Computed values

DFT (r2SCAN) run on Ta3Hg2C2 in P-3m1 finished: volume = 14.9 Å³/atom
DFT (r2SCAN) run on Li4BaSrCaSi2N6 in C2 finished: density = 3.95 g/cm³, energy above competing phases = 11 meV/atom, cohesive energy = 4.42 eV/atom
hybrid DFT (HSE06) run on Ba2Sr2SnTe5 in C2 finished: formation energy = -1.63 eV/atom
RPBE against the same mixture relaxed again run on K2Hf4Zr2C3O6 in C2/m, compare: mixture finished: energy in RPBE above the mixture of its competing phases = 36 meV per atom
DFT (r2SCAN) run on NiCo2Si6 in Immm, #71, (031) facet, non-spin-polarized finished: work function = 5.12 eV
DFT (r2SCAN) run on RbAsSe2 in P21/c, #14 finished: density = 4.05 g/cm³, energy above competing phases = 6 meV/atom, cohesive energy = 2.89 eV/atom
DFT (r2SCAN) run on Na4Ag4GaAl7O16 in P1, (100) surface finished: surface energy = 1.25 J/m2
r2SCAN+U run on Sc3FeNiLi3O8 in R-3m, #166 finished: largest atomic moment = 3.41 μB, magnetisation = 0.15 T, lead of parallel spins over the best other order = -92 meV per magnetic atom
r2SCAN+rVV10 run on Hf8TaTlGa2C6Bi2 in R-3m finished: mean surface energy of the equilibrium shape = 0.79 J/m², share of the equilibrium shape on its main form of face = 72 %, flatness of the equilibrium shape = 4.81, elongation of the equilibrium shape = 1, sphericity of the equilibrium shape = 0.61, formation energy of a 5 nm particle = -0.669 eV per atom
hybrid DFT (HSE06) run on Th5La4Pb4O20 in Cmcm, #63 finished: calculated least direct gap = 3.07 eV
RPA, on RPBE's structures run on CuNiSb2 in P-3m1, #164, (10-10) facet, sites: 1 finished: adsorption energy of F in the RPA = 0.21 eV
hybrid DFT (HSE06) run on TaKAs2 in R-3m, #166 finished: calculated band gap = 0.00 eV
DFT (r2SCAN) run on Ni2GaGeSi2 in R3m finished: density = 6.30 g/cm³, energy above competing phases = 66 meV/atom, cohesive energy = 4.51 eV/atom, states at Fermi level = 0.22 per eV per atom
DFT (r2SCAN) run on Al13Ti7 in Pmmm, #47 finished: bulk modulus = 115 GPa
r2SCAN+rVV10 run on Cu4Ag13Te3I15 in Pmm2, #25, (210) facet finished: surface energy = 0.25 J/m2
r2SCAN+U+rVV10 run on spinel nickel germanate finished: formation energy = -1.58 eV/atom
DFT (r2SCAN) run on TiTaC in F-43m, dilute Cu solute finished: heat of solution of Cu = 2.00 eV, heat of solution of Cu at saturation = 2.18 eV, change of volume by one atom of Cu = -2.8 Å³, excess of the heat at saturation over that from the element = 0.18 eV
r2SCAN+DMFT at 600 K with a fixed double counting, paramagnetic run on FeHfSi in Pnma, #62, double counting: fixed, kelvin: 600 finished: paramagnet's gap by DMFT = 0.0 eV
DFT (r2SCAN) run on NiCoNbTiSi2 in Pmc21, #26 finished: mean energy of a set of vacancies = 2.63 eV
DFT (r2SCAN) run on Pr2Ge2O7 in Fd-3m, #227 (remark: 4f moments left out) finished: net magnetic moment = 0.00 μB/atom
HSE06 with spin-orbit coupling where it matters, at 300 K run on MgPH in C2, #5, carriers: holes finished: density-of-states mass of the holes in HSE06 = 2.65 mₑ
r2SCAN+rVV10 run on Nb6HgS14 in P1, #1 finished: density = 4.86 g/cm³, energy above competing phases = 93 meV/atom, cohesive energy = 4.99 eV/atom
DFT (r2SCAN) run on Cu5Gd3 in Cmcm, #63 finished: formation energy = -0.19 eV/atom
DFT (r2SCAN) run on Ni6Ru2Al7Si2 in P-31m finished: bulk modulus = 184 GPa